When an O atom (neighbours Ga at 1.81 Å (which has 4 O), Ga at 1.87 Å (4 O), Ga at 1.95 Å (5 O); 3.78 Å from the defect) at an O vacancy holding one H (charge -1; as H on metal; the missing O was bonded to 2 Ga and 1 Zn; nearest metals Zn at 1.8 Å, Ga at 1.8 Å, Ga at 2.4 Å, Ga at 3.0 Å and Ga at 3.2 Å) in amorphous Ga-Zn oxide (Ga:Zn = 2:1) is calculated with HSE06 on r2SCAN geometries (remark: such values missed their lab check; a learned potential made the glass; it may ionize in a larger cell; metals trap two of the electrons), the C_Q(¹⁷O) is 4.75 MHz and the η$_Q$ is 0.69.
We ran DD-RSH-CAM on Gd on Ge's site in rutile GeO2 in P42/mnm and found that its minimum Gd–O interatomic distance in charge state +1 is 2.06 Å, its displacement of Gd from the lattice site in charge state +1 is 0.45 Å, its minimum Gd–O interatomic distance in charge state 0 is 2.05 Å, its displacement of Gd from the lattice site in charge state 0 is 0.37 Å, its minimum Gd–O interatomic distance in charge state -1 is 2.11 Å and its displacement of Gd from the lattice site in charge state -1 is 0.25 Å.
When a shorted parallel-plate capacitor made of (0001)-oriented WZ Ga$_{0.67}$Sc$_{0.33}$N and (111)-oriented, titanium-terminated TiC electrodes (8 cation planes thick, ordered alloy with zigzag chains of the rarer cation, rock-salt TiC strained to fit the film, single domain, at the interface that the polarization points toward) is calculated with r2SCAN+rVV10 (remark: not checked against measurements; the electrode is strained by up to 6.3%; an interface reacted; the film reconstructed here), the areal density of contacts between nitrogen in the film and titanium in the electrode is 31.7 per nm², the shortest N(film)–Ti(electrode) distance is 1.98 Å, the mean contact distance between the film's nitrogen and the electrode's titanium atoms is 2.05 Å, the areal density of contacts between gallium in the film and titanium in the electrode is 17.6 per nm², the shortest Ga(film)–Ti(electrode) distance is 2.76 Å and the mean contact distance between the film's gallium and the electrode's titanium atoms is 3.05 Å.
We ran r2SCAN on HSE06 geometries on the Zn-Hf pair (ZnAl–HfAl) in sapphire (Al$_2$O$_3$) (charge -1, spin 1/2, about C1 symmetry, nucleus: O with 3 Al at 1.81 to 1.94 Å and 1 Hf at 2.08 Å, 2.08 Å from the atom with the most spin) (remark: in a test radical the isotropic part was over 25% off the all-electron value) and found that its ¹⁷O isotropic hyperfine coupling constant is -2.98 MHz and its ¹⁷O dipolar hyperfine coupling T (A∥ = a$_{iso}$ + 2T) is -6.09 MHz.
We ran r²SCAN on N diffusion along the Σ11 (332)[1-10] symmetric tilt grain boundary in bcc Ta (remark: this method missed its lab check) and found that its Arrhenius activation energy for diffusion along [1$\bar{1}$0], including any point-defect formation term is 2.29 eV, its Arrhenius activation energy for diffusion along [11$\bar{3}$], including any point-defect formation term is 2.11 eV, its minimum activation energy over directions, referenced to bulk diffusion is 0.57 eV and its difference between grain-boundary and bulk activation energies plus segregation energy (lowest-barrier direction) is 0.08 eV.
We ran r2SCAN on r2SCAN+rVV10 geometries on one N2 molecule in a-Al$_3$O$_3$N (at one cell's bottleneck, in a ring of 5 Al, 2 N and 3 O atoms, centred 2.01 Å from the nearest atom of the undisturbed glass, closest contact N to O 2.15 Å) (remark: not checked against measurements; a learned potential made the glass; bonds of the glass change; for the intact gas, which may also react with the glass; the gas is partly an ion, which semilocal DFT favours; a lower path may be missing) and found that its activation energy of permeability (peak of the lowest-barrier path across the glass, gas-phase reference) is 5.73 eV and its overall diffusion barrier along the optimal minimum-energy path (MEP) through the glass, referenced to the lowest-energy site is 3.29 eV.
We ran r2SCAN+rVV10 on a free-standing (100) film of 6 cation layers cut from polar orthorhombic (Pca21) HfO2 (polar axis c, 1×2 cell, bare, doped with 2 Al for Hf and 1 O vacancy per 51 Å² cell, dopants in the outermost cation layer) (remark: not checked against measurements; the doped film is only metastable) and found that its average change in bond vectors upon doping, cation layer 1 counted from the surface near the dopants is 0.68 Å, its average change in bond vectors upon doping, cation layer 2 counted from the surface near the dopants is 0.16 Å, its average change in bond vectors upon doping, cation layer 3 counted from the surface near the dopants is 0.05 Å, its average change in bond vectors upon doping, cation layer 4 counted from the surface near the dopants is 0.02 Å, its average change in bond vectors upon doping, cation layer 5 counted from the surface near the dopants is 0.01 Å and its average change in bond vectors upon doping, cation layer 6 counted from the surface near the dopants is 0.01 Å.
We ran rev-vdW-DF2 on RhCl3/RhSi(011) (MnP-type, b < a < c setting, Si-terminated) with 7.6 Cl/nm² preadsorbed (surface cell area 1.58 nm²) (remark: the layer rearranges into a higher form than its reference, and a lower one may exist; an adsorbed state may be short-lived) and found that its nearest-neighbour Rh_ads–Si_surf distance is 2.22 Å, its shortest adsorbate-surface Rh-Rh bond length is 2.72 Å, its nearest-neighbour Cl_ads–Rh_surf distance is 2.54 Å, its nearest-neighbour Cl_ads–Si_surf distance is 2.17 Å and its length of the longest Rh-Cl bond within the adsorbed species is 2.56 Å.